First-principles data

Calculations on dimanganese arsenide (Mn$_{2}$As) (P4/nmm) with r2SCAN+rVV10 (remark: the magnetic order is undecided) yield a largest atomic moment of 3.94 μB, a magnetisation of 0.25 T, a size of the spin polarisation at Fermi level of 69 % and a lead of parallel spins over the best other order of -120 meV per magnetic atom. Measurements on Mn2As (P4/nmm) find an ordered moment of 3.7 μB (Cu2Sb (C38) type, for Mn, 298 K, A site, neutron diffraction).
With r2SCAN+rVV10, we obtain for YbTe$_{2}$ (P4/nmm) (remark: the magnetic order is undecided) a largest atomic moment of 0.37 μB, a magnetisation of 0.00 T, a size of the spin polarisation at Fermi level of 0.0 % and a lead of parallel spins over the best other order of -2 meV per magnetic atom.
With r2SCAN+rVV10, we obtain for Cr$_{2}$SeSBr$_{2}$ (Pmm2) (remark: the magnetic order is undecided) a largest atomic moment of 2.90 μB, a magnetisation of 0.51 T and a lead of parallel spins over the best other order of 0.0 meV per magnetic atom.
With DFT (r2SCAN), we obtain for CsNi$_{2}$S$_{2}$ (I4/mmm) (remark: the magnetic order is undecided) a largest atomic moment of 0.95 μB, a magnetisation of 0.00 T, a size of the spin polarisation at Fermi level of 0.0 % and a lead of parallel spins over the best other order of -3 meV per magnetic atom.